Calculated properties

PaCuP2 in I4/mmm by r2SCAN => abs. cross section per particle volume (small sphere in water, 400–700 nm) 11 μm²/μm³, abs. cross section per particle volume (small sphere in water, 700–1350 nm) 5.0 μm²/μm³